DFT results

Formula, Case, Theory, Remark, log10 of the Mo(110)/Si₃N₄ uptake rate ratio at 250 °C, log10 of the Mo(110)/Si₃N₄ uptake rate ratio at 400 °C, log10 of the Mo(110)/Si₃N₄ uptake rate ratio at 550 °C
bare Mo(110) versus amorphous Si3N4 with 4.3 NH2 and 4.3 NH per nm², "initial uptake of MoCl5 after the inhibitor C6H6 (100 Pa; a full layer wherever it stays), precursor at 10 Pa", transition-state theory on r2SCAN+rVV10 (no better than guessing on published processes), "this method missed its lab check on sticking probabilities; first steps on ideal surfaces, not a film's selectivity; one patch of a glass that a learned potential made; the slab has a lower form; this approach missed its lab check on selectivity; uptake on Mo(110) may be too high; uptake on Si3N4 may be too high", 0.0, 0.1, 0.5